## SiO2 over Si3N4, Si atom (bonded to 2 O at 1.64 to 1.65 Å, 1 N at 1.70 Å and 1 Si at 2.38 Å; 1.5 Å from the defect's centre; 0.4 Å into the amorphous SiO2 from the interface) at an O vacancy (charge -1; spin moment 1 μB; 0.4 Å into the amorphous SiO2 from the interface) in a stack
r2SCAN ΔSCF on HSE06 geometries results
remark: atoms' shifts narrowly missed their lab check; one small model of the interface; the mean of any spin-split line; the carrier is trapped on other atoms nearby; the frozen core made Si's shifts 12% too large in test molecules
Si 2p binding energy shift with respect to the same atom without the defect: -1.52 eV